Computed values

compound; symmetry; method; remark; energy of mixing from Na2Cd3S4 and Na2Cd3Se4 in the P-43m structure [meV/atom]
orthorhombic Na2Cd3Se2S2; Cmm2, #35; LDA; doubtful: it includes the strain energy of another functional's geometry; -0.506